| Formula | Case | Method | Remark | Initial-state part of the Te 3d shift (relative to the perfect crystal) [eV] |
|---|---|---|---|---|
| zinc blende cadmium telluride | vacancy–fluorine defect pair (V(Cd)–F(Te)), charge +1, atom: Te with 1 Te at 2.81 Å and 2 Cd at 2.87 to 2.91 Å, 2.2 Å from the defect | r²SCAN ΔSCF | such values missed their lab check, which had only other elements | 0.77 |